DFT results

Na2ZnSnSe4 (I-4), (301) surface by r2SCAN (remark: perhaps lowered by a distortion) -> surface energy γ 0.35 J/m²
SrMn₂As₂ (105) surface (I4/mmm) by r2SCAN -> surface energy γ 0.68 J/m²
Mg₃Hg₁₂TiS₁₆ (301) surface (I-43m) by r2SCAN+rVV10 (remark: perhaps lowered by a distortion) -> surface energy γ 0.41 J/m²
ZrCuGe₂ (102) surface (P4/nmm) by r2SCAN -> surface energy γ 1.49 J/m²